DFT results

When polar Pca2₁ ZrO2 with cation-site fractions of 6.25% Ca and 6.25% Mo (stress-free, one quasi-random Zr28Ca2Mo2O64 cell) is calculated with GGA-PBEsol, the mean static permittivity (at fixed strain) is 29.5, the static permittivity along the long axis a (at fixed strain) is 24.2, the static permittivity along b (at fixed strain) is 32.0 and the static permittivity along the polar axis c (at fixed strain) is 32.3. We ran transition-state theory on r2SCAN+rVV10 with PBEsol's prefactor on a single Si adatom on Rh(111) (remark: this method missed its lab check on barriers; the slab's magnetism may be an artefact) and found that its rate per path of hopping in the easiest direction (25 °C) is 9.2e+06 s⁻¹, its rate per path of hopping in the easiest direction (100 °C) is 1.3e+08 s⁻¹, its rate per path of hopping in the easiest direction (250 °C) is 2.7e+09 s⁻¹ and its rate per path of hopping in the easiest direction (400 °C) is 1.5e+10 s⁻¹. We ran HSE06 ΔSCF on r2SCAN geometries on a Sn–Zr defect pair (Sn_Hf–Zr_Hf) in monoclinic HfO2 (charge -2, atom: Sn with 7 O at 2.14 to 2.60 Å, part of the defect) (remark: such values missed their lab check, which had only other elements) and found that its core-level Sn 3d binding-energy shift (relative to Sn on Hf's site at charge 0) is -2.46 eV. We ran HSE06 at r2SCAN's lattice on a vacancy of Te next to interstitial H in ZnTe [F-43m] (charge +1, C2v symmetry) and found that its mean distance from H to 2 Zn neighbours (for the defect's H, 64-site cell, one k-point) is 1.799 Å. When an O atom (bonded to 4 In; 3.83 Å from the defect) at an O vacancy holding two H (charge +2; as one H on metal and a hydroxyl; the missing O was bonded to 3 In and 1 Zn; nearest metals In at 2.0 Å, Zn at 2.3 Å, In at 2.4 Å, In at 2.8 Å and Zn at 2.8 Å) in amorphous In-Ga-Zn oxide (In:Ga:Zn = 2:1:3) is calculated with r²SCAN (remark: not checked against measurements; a learned potential made the glass; without the cell's charged background, about 0.2 eV higher per unit of positive charge; with the core hole its sign may differ), the initial-state O 1s binding-energy shift (relative to its element's mean in the defect-free film) is 0.02 eV and the initial-state O 1s binding-energy shift (relative to the same atom without the defect) is -0.04 eV. When a cluster of 3 tin atoms on the molybdenum (110) surface with half a monolayer of oxygen ordered (2×1) in threefold hollow sites (lowest form found, unreacted with the surface) is calculated with GGA-PBEsol (remark: the same calculation in r2SCAN+rVV10 missed its lab check; the program warned about an electronic state), the binding energy per atom against free atoms (positive if bound) is 3.70 eV. We ran r2SCAN+rVV10 on a 6-atom Nb cluster on β-Si3N4(10-10) with 4.5 NH2 and 4.5 NH per nm² (lowest flat-lying form) (remark: may include a change of the surface itself; the flat form isn't level) and found that its shortest Nb-Nb distance within the cluster is 2.23 Å, its shortest distance to a surface H atom is 2.07 Å, its net Bader charge on the cluster is 0.47 e, its net Hirshfeld spin moment on the cluster is 0.0 μB and its adhesion energy against the free cluster frozen in this shape (positive if bound) is 4.46 eV. We ran HSE06 on r2SCAN geometries on an O atom (bonded to 2 In and 1 Ga; to 2 In and 2 Ga without the defect; 3.22 Å from the defect) at an O vacancy (charge +2; the missing O was bonded to 3 In; nearest metals In at 2.2 Å, In at 2.3 Å, In at 2.4 Å, Ga at 3.6 Å and Ga at 3.8 Å) in amorphous oxide of In and Ga in the atomic ratio 3:1 (remark: such values missed their lab check; a learned potential made the glass; includes a lasting rearrangement of the glass) and found that its quadrupole coupling C_Q of ¹⁷O is 4.94 MHz. When the etch step F(g) → F (on the site's own Si), with none of the surface's bonds parted (the first reaction of F• near the Si-Si back bond of (*Si)3SiCl) on Si(111) whose top-layer Si atoms each carry one Cl (1.15 nm² cell) is calculated with RPBE//r2SCAN+rVV10 (remark: not checked against measurements; the gas has taken charge in one state, which semilocal DFT tends to put too low), the adsorption energy before reaction (negative if bound) is -0.54 eV. We ran PBEsol on HSE06 geometries on the Ta interstitial in 4H-CSi (4H polytype, charge +2, spin 1/2, about Cs symmetry, nucleus: C with 3 Si at 1.84 to 1.93 Å and 1 Ta at 2.03 Å, 2.03 Å from the atom with the most spin) and found that its isotropic ¹³C hyperfine coupling a is -5.02 MHz, its axial ¹³C hyperfine coupling b (A∥ = a + 2b) is 8.45 MHz and its net spin on the atom (in its Voronoi cell) is 0.090 electrons. We ran r2SCAN+rVV10 on the band of the bend of CH bonded to two C, Pt and Ru (the 7th highest in wavenumber of 8 such; 2 modes per cell) at the reacting site after the step Pt(MeCp)Me3 → C9H15Pt* + H* (Pt(MeCp)Me3 dissociates at a C-H bond of the ring's methyl) on clean Ru(0001) surface (1.0 nm² cell) (remark: not checked against measurements; the product may have lower forms) and found that its infrared intensity (per cell, field normal to the surface) is 3.0 km/mol. We ran harmonic transition-state theory on rev-vdW-DF2 on the reaction NbF5* + H* → NbF4* + HF* on Si-terminated NbSi2(10-12) precovered with 9.8 H per nm² (1.53 nm² cell) (remark: this method missed its lab check on clean surfaces' barriers; it may split as it lands; the surface itself rearranges; the layer rearranges into a higher form than its reference, and a lower one may exist; the barrier may be too low, as DFT didn't follow the whole path; DFT didn't follow the whole path; may be too fast, as any rise to the separated fragments isn't counted) and found that its log10 of the forward rate constant in s⁻¹ (200 °C, per site at unit coverages) is -6.5, its log10 of the forward rate constant in s⁻¹ (300 °C, per site at unit coverages) is -3.0 and its log10 of the forward rate constant in s⁻¹ (400 °C, per site at unit coverages) is -0.6.